Simulation summary

[ωB97M-V/SMD//B3LYP-D4] the third transition state in the aqueous oxidation of the Cd-Te bond of Cd(OH)(H2O)2-TeH (a cluster model of CdTe) by H2O2, 3 further explicit waters, etchant at 1 mol/L, multistep oxidation; at this point: Cd-O forms: WBI(Cd–Te_leaving) = 0.35, charge of the central Cd in Knizia's intrinsic atomic orbital scheme = 1.45 e, intrinsic atomic orbital (IAO) charge of the departing tellurium = 0.58 e
[ωB97M-V/SMD//B3LYP-D4] transition state of the aqueous hydrolytic cleavage of Cd-Te in Cd(OH)(H2O)2-TeH (CdTe model cluster), 3 further explicit waters, in pure water, hydrolysis; at this point: Cd-Te breaks: WBI(Cd–Te_leaving) = 0.04, charge of the central Cd in Knizia's intrinsic atomic orbital scheme = 1.56 e, intrinsic atomic orbital (IAO) charge of the departing tellurium = -0.78 e